{"formula": "ScGa3N4", "sg": "Cm", "xc": "DFT-r2SCAN", "remark": "signs depend on the cell's orientation", "Pockels coefficient (r33) [pm/V]": 0.23, "Pockels coefficient (r62) [pm/V]": -0.10, "Pockels coefficient (r21) [pm/V]": -0.10, "Pockels coefficient (r11) [pm/V]": 0.06}
{"formula": "sodium strontium phosphide (NaSrP)", "sg": "P-62m, #189", "xc": "r2SCAN and r2SCAN+rVV10", "remark": "signs depend on the cell's orientation", "Pockels coefficient (r11) [pm/V]": -2.80}
{"formula": "LaYO2(CN2)", "sg": "P3m1, #156", "xc": "DFT-r2SCAN", "remark": "signs depend on the cell's orientation", "Pockels coefficient (r22) [pm/V]": 0.93, "Pockels coefficient (r51) [pm/V]": -0.85, "Pockels coefficient (r13) [pm/V]": 0.40, "Pockels coefficient (r33) [pm/V]": 0.08}
{"formula": "indium tin sulfide (In4SnS8)", "sg": "R3m, #160", "xc": "DFT-r2SCAN", "remark": "signs depend on the cell's orientation", "Pockels coefficient (r33) [pm/V]": 4.59, "Pockels coefficient (r22) [pm/V]": 1.90, "Pockels coefficient (r13) [pm/V]": -1.84, "Pockels coefficient (r51) [pm/V]": -1.38}
{"formula": "Ag4(SO4)Te", "sg": "P213, #198", "xc": "DFT-r2SCAN", "remark": "signs depend on the cell's orientation", "Pockels coefficient (r41) [pm/V]": 2.24}
{"formula": "AlSiP", "sg": "P3m1, #156", "xc": "DFT-r2SCAN", "remark": "signs depend on the cell's orientation", "Pockels coefficient (r33) [pm/V]": 0.95, "Pockels coefficient (r13) [pm/V]": -0.33, "Pockels coefficient (r51) [pm/V]": -0.27, "Pockels coefficient (r22) [pm/V]": -0.26}
{"formula": "LiC5H3O2N4·2H2O", "sg": "P1, #1", "xc": "r2SCAN and r2SCAN+rVV10", "remark": "signs depend on the cell's orientation", "Pockels coefficient (r23) [pm/V]": 0.36, "Pockels coefficient (r52) [pm/V]": 0.32, "Pockels coefficient (r21) [pm/V]": 0.29, "Pockels coefficient (r31) [pm/V]": -0.25, "Pockels coefficient (r42) [pm/V]": -0.25, "Pockels coefficient (r13) [pm/V]": -0.02}
{"formula": "In3AsS3", "sg": "Cm, #8", "xc": "r2SCAN and r2SCAN+rVV10", "remark": "signs depend on the cell's orientation", "Pockels coefficient (r31) [pm/V]": 1.65, "Pockels coefficient (r33) [pm/V]": -1.28, "Pockels coefficient (r13) [pm/V]": -0.91, "Pockels coefficient (r21) [pm/V]": -0.46}
{"formula": "ordered PbZr0.6Ti0.4O3", "sg": "Cm, #8", "xc": "DFT-r2SCAN", "remark": "signs depend on the cell's orientation", "Pockels coefficient (r23) [pm/V]": 3.15, "Pockels coefficient (r11) [pm/V]": 2.40, "Pockels coefficient (r31) [pm/V]": 0.56, "Pockels coefficient (r53) [pm/V]": -0.13}
{"formula": "ZnInAlTe3Se", "sg": "P1, #1", "xc": "r2SCAN and r2SCAN+rVV10", "remark": "signs depend on the cell's orientation", "Pockels coefficient (r63) [pm/V]": 5.02, "Pockels coefficient (r41) [pm/V]": 4.07, "Pockels coefficient (r52) [pm/V]": 4.02, "Pockels coefficient (r23) [pm/V]": -1.34, "Pockels coefficient (r42) [pm/V]": -0.89, "Pockels coefficient (r43) [pm/V]": -0.70}
{"formula": "wurtzite CdSe", "xc": "r2SCAN and r2SCAN+rVV10", "remark": "signs depend on the cell's orientation", "Pockels coefficient (r33) [pm/V]": -4.05, "Pockels coefficient (r13) [pm/V]": 1.91, "Pockels coefficient (r51) [pm/V]": 1.85}
{"formula": "magnesium beryllium aluminum oxide (Mg3BeAl8O16)", "sg": "P63mc, #186", "xc": "DFT-r2SCAN", "remark": "signs depend on the cell's orientation", "Pockels coefficient (r33) [pm/V]": -0.11, "Pockels coefficient (r13) [pm/V]": 0.06, "Pockels coefficient (r51) [pm/V]": 0.04}
{"formula": "ZnBe2Te3", "sg": "Cc", "xc": "DFT-r2SCAN", "remark": "signs depend on the cell's orientation", "Pockels coefficient (r42) [pm/V]": 0.62, "Pockels coefficient (r13) [pm/V]": 0.61, "Pockels coefficient (r53) [pm/V]": -0.07, "Pockels coefficient (r31) [pm/V]": 0.06}
{"formula": "K2HAsO4·6H2O", "sg": "Cc", "xc": "DFT-r2SCAN", "remark": "signs depend on the cell's orientation", "Pockels coefficient (r42) [pm/V]": 0.67, "Pockels coefficient (r21) [pm/V]": -0.17, "Pockels coefficient (r11) [pm/V]": 0.08, "Pockels coefficient (r62) [pm/V]": -0.03}
{"formula": "barium magnesium gallium nitride (BaMg2Ga2N4)", "sg": "Cm, #8", "xc": "DFT-r2SCAN", "remark": "signs depend on the cell's orientation", "Pockels coefficient (r31) [pm/V]": -2.15, "Pockels coefficient (r62) [pm/V]": 1.95, "Pockels coefficient (r33) [pm/V]": 1.85, "Pockels coefficient (r53) [pm/V]": -1.82, "Pockels coefficient (r11) [pm/V]": -1.65, "Pockels coefficient (r21) [pm/V]": 1.21}
{"formula": "CdGa4P4S", "sg": "R3m, #160", "xc": "DFT-r2SCAN", "remark": "signs depend on the cell's orientation", "Pockels coefficient (r33) [pm/V]": -2.26, "Pockels coefficient (r22) [pm/V]": 1.37, "Pockels coefficient (r51) [pm/V]": 1.09, "Pockels coefficient (r13) [pm/V]": 1.01}